Simulation summary

## LiFe(HPO3)2 (I-42d, No. 122)
r2SCAN+U results
distance to the next valence band of its spin: 0.00 eV

## BaPuF6 (Fm-3m, No. 225)
r2SCAN meta-GGA results
distance to the next valence band of its spin: 0.55 eV

## RbFeSe2 (C2/c, No. 15)
r2SCAN+rVV10 results
distance to the next valence band of its spin: 0.27 eV

## NiCl2·4H2O (P21/c)
r2SCAN+U+rVV10 results
distance to the next valence band of its spin: 0.00 eV